Simulation summary

P2S3 (Pmn21), ultrathin sheet, 4 layers by DFT (LDA) => ionization potential 6.05 eV
ordered MoS1.25Se0.5Te0.25 (Pm), ultrathin sheet, 1 layer by rVV10 (remark: doubtful) => ionization potential 5.44 eV
NaO2Cl (C2/c), (001) surface, 11.4 Å film by r2SCAN+rVV10 => ionization potential 5.30 eV
(100) ordered In0.5Ga0.5S surface (C2/c), 11.7 Å film by HISS => ionization potential 5.48 eV
(11-20) ordered KPbAs0.5Sb0.5 surface (P3m1), 6.6 Å film by HISS => ionization potential 3.77 eV
(001) H4K2Mg surface (I4/mmm), 6.7 Å film by DFT-PBEsol => ionization potential 3.57 eV
(110) ordered Sr0.8Ca0.2O surface (I4/m), 16.9 Å film by DFT-r2SCAN => ionization potential 3.52 eV
Ba2Ag2S2Se (C2/m), (001) surface, 17.8 Å film by BLYP => ionization potential 4.10 eV
(110) chalcopyrite BeGeN2 surface, 8.9 Å film by DFT-r2SCAN => ionization potential 6.17 eV
(10-11) CdO surface (P63/mmc), 8.2 Å film by r2SCAN+D4+SOC => ionization potential 6.04 eV
BrPoSc (Pmmn), ultrathin sheet, 2 layers by r2SCAN+D3(BJ) => ionization potential 4.89 eV
(11-20) CaHgO2 surface (P63/mmc), 7.1 Å film by DFT-PBEsol => ionization potential 4.83 eV
SrAu2SnSe4 (I222), (010) surface, 11.8 Å film by DFT-r2SCAN => ionization potential 5.57 eV
AlPSZn, (11-20) thin film, about 13 Å thick (on the ordered crystal's own axes), with As for the outermost P by DFT-r2SCAN => ionization potential 6.02 eV
(101) BaSe4TiZn surface (P4/nbm), 9.6 Å film by DFT-HSE06 => ionization potential 5.71 eV
(010) Ga2O7Si2 surface (P21/c), 9.4 Å film by DFT-r2SCAN => ionization potential 8.09 eV